Calculated properties

At the rev-vdW-DF2 level, RuO(acac)(ads) on Ru(0001) (acac: acetylacetonate) shows a net QTAIM charge on the adsorbate of -0.93 e, an adsorbate-induced work function change, one adsorbate per 1.02 nm² of -1.00 eV and a largest harmonic frequency of the adsorbed species of 3049 cm⁻¹. According to r2SCAN+rVV10, iPrOH adsorbed on Mo(110), with half a layer of O in threefold hollows (2×1) (coverage 0.89 per nm², intact) has a net atoms-in-molecules (Bader) charge on the adsorbate of 0.07 e and a work function shift upon adsorption of -1.08 eV.